DFT results

Crystal  Space group  Case  Method  Remark  Result
rhombohedral Ca2CuZn3  R-3m  -  HSEsol+SOC  -  density of states within about 0.2 eV of the Fermi level 0.469 states/eV per atom
orthorhombic RbMgAuS2  Cmme  -  r²SCAN+SOC  -  volume 26 Å³/atom
MgGdPtGe2  I-4m2  -  r²SCAN  -  density of states within about 0.2 eV of the Fermi level 0.219 states/eV per atom; spin polarisation near the Fermi level -16.74 %; shear modulus (Hill average) 57.53 GPa; Young's modulus (Hill average) 146.0 GPa; elastic constant C11 169.4 GPa; elastic constant C12 66.32 GPa
Cu5Sn  R32  -  r²SCAN  -  density of states within about 0.2 eV of the Fermi level 0.275 states/eV per atom
tetragonal Hf3ZrPd2  P4mm  -  r²SCAN  -  volume 19 Å³/atom
rhombohedral ZnPbF6  R-3  +3% axial strain along [1-100] at fixed cross-section  MACE-MPA-0 (machine-learned potential)  -  energy relative to the unstrained cell 2.703 meV/atom; uniaxial stress, positive in tension 1.849 GPa
tetragonal Pb6CdSe7  I4/mmm  -  GW (G0W0 from r²SCAN)  -  computed smallest direct gap 0.942 eV
monoclinic barium bismuth oxide  C2/m  ε_biax = -1% in the (001) plane  r²SCAN  -  longest distance from O to its first shell of neighbours 2.295 Å; strain normal to the (001) plane 0.934 %
orthorhombic La3YBi4  Cmmm  -  MACE-MPA-0 (machine-learned potential)  -  bulk modulus 48 GPa
rhombohedral Hf3S5Te  R3  -  DFT-LDA  doubtful: it includes the strain energy of another functional's geometry  energy of formation -1.5 eV/atom
cubic HfPdNiGa  F-43m  -  r²SCAN  -  density of states within about 0.2 eV of the Fermi level 0.599 states/eV per atom; mean Fermi velocity 4.175 10⁵ m/s; Drude plasma energy (mean over directions) 4.419 eV; resistivity times mean free path, ρλ (mean over directions) 11.20 10⁻¹⁶ Ω m²
Ca4OS3  Pmn21  +1.2% shear strain between [100] and [010]  r²SCAN  without LO-TO splitting  top optical phonon 380 cm-1
Y2Se3  Fddd  -  r²SCAN+D3(BJ)  -  energy of formation -2.2 eV/atom
cubic Fr2TlInCl6  Fm-3m  -  PBEsol+D3(BJ)-ATM+SOC  -  energy of formation -1.6 eV/atom
monoclinic HfSnO4  P2/c  -  r²SCAN  -  bulk modulus 182 GPa
orthorhombic NbCu5  Cmmm  -  HSE  -  lowest optical phonon at the zone centre (negative if imaginary) -35.86 cm⁻¹
tetragonal Ca3PdAg2  P4/mmm  -  TM  -  energy of formation -0.3 eV/atom
SnGe  C2/m  -  r²SCAN  without LO-TO splitting  top optical phonon 263 cm-1
hexagonal boron bromide  P63/m  at p = 3 GPa  rVV10  -  computed band gap 3.1 eV
monoclinic Zn2Pb2AsP2Sb  C2  -  PET-MAD-S 1.6 (machine-learned potential)  -  volume 27 Å³/atom
NaBeP  P-6m2  -  r²SCAN0  -  computed band gap 2.2 eV
trigonal BaPbBO3Br  P3  -  DFT-LDA  -  shear modulus (Hill average) 10.83 GPa; Young's modulus (Hill average) 28.99 GPa; highest zone-centre vibration of the computed cell 1236 cm⁻¹; Poisson's ratio (Hill average) 0.339; longitudinal speed of sound in a polycrystal 2.857 km/s; transverse speed of sound in a polycrystal 1.411 km/s
rhombohedral Ga3AlN4  R-3m  -  GGA-PBEsol  -  volume 9 Å³/atom
tetragonal CaPd3B  P4mm  +4.5% shear deformation between [001] and [110]  GGA-PBEsol  -  density of states within about 0.2 eV of the Fermi level 0.381 states/eV per atom; energy relative to the unstrained cell 0.658 meV/atom; shear stress 0.326 GPa